Relaxed structures from a DFT study of the gas-phase protolysis IrF6 + CH3CH2OH → Ir(CH3CH2O)F5 + HF

They can include metastable forms and fragments. Learned potentials proposed many of the starting structures.

A free molecule (2 C, 5 F, 5 H, 1 Ir and 1 O atoms, quartet), relaxed in ωB97X-D3(BJ):
14
pbc="F F F"
Ir -0.67 0.06 1.735
C 0.4 -0.125 -2.314
H -0.079 -1.089 -2.543
H 1.349 -0.067 -2.867
H -0.254 0.689 -2.658
C 0.683 -0.001 -0.833
H 1.333 -0.808 -0.449
H 1.154 0.962 -0.564
O -0.544 -0.079 -0.102
F -0.722 0.21 3.585
F -1.814 -1.386 1.82
F 0.805 -1.056 1.902
F -2.131 1.18 1.601
F 0.49 1.511 1.685

A free molecule (2 C, 5 F, 5 H, 1 Ir and 1 O atoms, doublet), relaxed in ωB97X-D3(BJ):
14
pbc="F F F"
Ir 0.284 1.851 0.088
C -0.414 -2.308 0.318
H 0.367 -2.582 1.042
H -0.465 -3.092 -0.452
H -1.382 -2.264 0.837
C -0.095 -0.985 -0.341
H 0.866 -0.977 -0.894
H -0.856 -0.662 -1.086
O -0.039 0.056 0.609
F 1.522 1.238 -1.14
F 0.586 3.604 -0.435
F 1.637 2.043 1.366
F -1.048 1.688 -1.232
F -0.964 2.389 1.32

The products' complex (2 C, 6 F, 6 H, 1 Ir and 1 O atoms, quartet), relaxed in ωB97X-D3(BJ):
16
pbc="F F F"
Ir 0.001 -0.1 1.885
F -0.57 -0.395 3.625
F 0.084 -1.971 1.642
F -0.395 -2.358 -0.943
F 1.756 -0.114 2.42
F -1.758 -0.123 1.319
F -0.146 1.727 2.188
C 0.525 0.725 -2.205
H -0.093 1.16 -3.005
H 0.766 -0.313 -2.474
H 1.455 1.308 -2.126
C -0.253 0.76 -0.91
H -0.514 1.785 -0.583
H -1.183 0.17 -0.952
O 0.545 0.215 0.145
H -0.22 -2.476 -0.026
